First-principles data

When a neutral S-on-Se antisite (site 3 of 3) in Cd<sub>7</sub>ZnS<sub>5</sub>Se<sub>3</sub> (space group P3m1) (48-atom cell, from the pure elements) is calculated with HSE06 hybrid DFT (remark: doubtful: it includes the strain energy of another functional's geometry), the formation energy is -0.1 eV.
When a neutral Pu-site vacancy in PuPt<sub>2</sub> (space group Fd-3m) (24-atom cell, Pt-rich) is calculated with r2SCAN meta-GGA (remark: doubtful: it includes the strain energy of another functional's geometry), the formation energy is -0.6 eV.